Calculated properties

Compound, Space group, Theory, Result
orthorhombic PtRb₂As₂, Cmcm, r²SCAN+rVV10, mean Bader effective charge QB of Rb 0.76 e; mean Bader effective charge QB of Pt -0.55 e; mean Bader effective charge QB of As -0.49 e
orthorhombic PbBaRb₂Sb₂, Pmc2₁, r²SCAN+rVV10, computed electronic band gap 0.41 eV
rhombohedral NpRbF₆, R-3, DFT-r2SCAN, distance between the nearest neptunium and fluorine atoms 2.07 Å; distance between the nearest rubidium and fluorine atoms 2.95 Å
orthorhombic Co₂NiO₄, Imma, r²SCAN+U, "m*h,∥c 4.9 m_e; effective mass of holes in the a direction 6.3 m_e; hole effective mass along b 7.7 m_e"
hexagonal CdOHBr, P6₃mc, r²SCAN+rVV10, "hole effective mass in the ab plane 1.8 m_e; m*h,∥c 24 m_e"
Ca2In2Bi3, C2/m, r²SCAN+rVV10, DOS(EF) 0.22 per eV per atom
rhombohedral Fe₉Ta₂Hf, R-3m, DFT-r2SCAN, on-site magnetic moment m_Hf -0.40 μB; on-site magnetic moment m_Ta -0.58 μB
rhombohedral MnTeF₂, R-3m, r²SCAN+U+rVV10, real part of the dielectric constant at a wavelength of 633 nm -2.8; imaginary part of the dielectric function at 633 nm 0.67
RbAuF6, R-3, DFT-r2SCAN, "hole effective mass in the ab plane 5.1 m_e; m*h,∥c 9.8 m_e"
monoclinic ZrY₂LaN₄, P2/m, DFT-r2SCAN, number of electrons in occupied 4d states per Zr atom 2.1; occupied Zr 4d band center relative to the Fermi level -3.57 eV; number of electrons in occupied 2p states per N atom 4.1; occupied N 2p band center relative to the Fermi level -3.40 eV
monoclinic TcScCa₂O₆, P2₁/c, DFT-r2SCAN, electric field gradient Vzz at Ca -2.07 ×10²¹ V/m²; quadrupole asymmetry parameter for calcium 0.11; absolute value of eQV_zz/h at the calcium nucleus 2.04 MHz; highest Ca NQR frequency 0.436 MHz; electric field gradient Vzz at Sc -1.34 ×10²¹ V/m²; quadrupole asymmetry parameter for scandium 0.88
rhombohedral WScRa₂O₆, R-3m, r²SCAN+U, "hole effective mass in the ab plane 3.4 m_e; m*h,∥c 2.3 m_e"
orthorhombic PdS₂, Pnnm, DFT-r2SCAN, spectral extent of optical hyperbolicity 0.00 eV; mean interband ε″ (800–2500 nm) 22
Sr4Zn3Si5, P-6m2, DFT-r2SCAN, mean interband ε″ (800–2500 nm) 10
Sr5PbS6, C2/m, r²SCAN+rVV10, energy separation ΔE to the next valence band 0.31 eV
cubic Ni₂Mn₃Si, Fd-3m, DFT-r2SCAN, computed electronic band gap 0.00 eV